Simulation summary

Within r2SCAN+rVV10, an N atom (in C3H10NSi; bonded to H and Si, and to 2 Hf of the surface) of reacted SiMe3(NHSiMe3) (split into C3H10NSi (on Hf) and C3H9Si (on O)) on bare monoclinic HfO2(001) (coverage 0.95 per nm²) (remark: the surface is metastable, as it has a lower form; other products may be lower) is found to have a d_N-H of 1.02 angstrom, a d_N-Si of 1.78 angstrom, a distance from N to the nearest surface Hf atom of 2.21 angstrom, a N-Hf bond length to surface (max) of 2.34 angstrom and a vertical distance above the highest heavy atom of the adsorbate-free surface of 0.6 angstrom. Within r2SCAN+rVV10, a surface N atom (bonded to 2 H and Ga, and to Hf of the adsorbate; 0.1 Å above the adsorbate-free surface's top heavy atom; one of 2 alike) beside intact adsorbed HfCl4 on GaN(10-10) with one NH₂ on each surface Ga atom and one H on each surface N atom (coverage 1.01 per nm²) is found to have a d_N-H of 1.02 angstrom, a d_N-Ga of 1.93 angstrom and a d(N–Hf_ads) of 2.31 angstrom.